Calculated properties

c-BN ([110]–[001] shear strain: +4.5%) was studied in r²SCAN, where its energy relative to the unstrained cell equals 17.35 meV/atom and its shear stress equals 20.93 GPa.

WAlO4 in Cmmm (+1.2% (010) biaxial strain) was studied in MACE-MPA-0 (machine-learned potential) (remark: doubtful: it relaxed to a cell whose proportions differ from the given one's by over 8%), where its energy relative to the unstrained cell equals 3.653 meV/atom and its mean in-plane stress, positive in tension equals 4.519 GPa.

MgCdGe2As4 in I-4 (+2% uniaxial strain along [100], other dimensions held) was studied in r²SCAN, where its energy relative to the unstrained cell equals 2.818 meV/atom and its uniaxial stress, positive in tension equals 1.796 GPa.

Within SCAN+rVV10, Cs2SiS3 in C2/m (-2.25% [010] uniaxial strain) is found to have an energy relative to the unstrained cell of 2.280 meV/atom and a uniaxial stress, positive in tension of -1.017 GPa.

Within LDA, KTaO3 in Pm-3m (+1% [111] uniaxial strain) is found to have an energy relative to the unstrained cell of 0.916 meV/atom and a uniaxial stress, positive in tension of 2.602 GPa.

Si4GeSn3 in Cm (-1% uniaxial strain along [100]) was studied in r²SCAN, where its energy relative to the unstrained cell equals 0.927 meV/atom and its uniaxial stress, positive in tension equals -1.172 GPa.

Within mBEEF, CsSbCl6 in R-3 (-2.4% (0001) biaxial strain) is found to have an energy relative to the unstrained cell of 3.916 meV/atom and a mean in-plane stress, positive in tension of -0.704 GPa.

Within GGA-PBEsol, CsNa2BiBr6 in R3 (+1.2% (0001) biaxial strain) is found to have an energy relative to the unstrained cell of 0.662 meV/atom and a mean in-plane stress, positive in tension of 0.250 GPa.

Y3Co2Ga in P4/mmm (-1.5% biaxial strain in the (001) plane) was studied in SevenNet-l3i5 (machine-learned potential), where its energy relative to the unstrained cell equals 3.033 meV/atom and its mean in-plane stress, positive in tension equals -1.589 GPa.

Within r²SCAN, Ba5Ta4O15 in P-3m1 (+3% (0001) biaxial strain) is found to have an energy relative to the unstrained cell of 21.41 meV/atom and a mean in-plane stress, positive in tension of 7.594 GPa.

Hg4ZnS5 in I-4m2 (+1% uniaxial strain along [100], other dimensions held) was studied in GGA-PBEsol, where its energy relative to the unstrained cell equals 0.684 meV/atom and its uniaxial stress, positive in tension equals 0.912 GPa.

Si in Ia-3 (-3% biaxial strain in the (001) plane, other dimensions held) was studied in SCC-DFTB (tight binding), where its energy relative to the unstrained cell equals 27.71 meV/atom and its mean in-plane stress, positive in tension equals -8.508 GPa.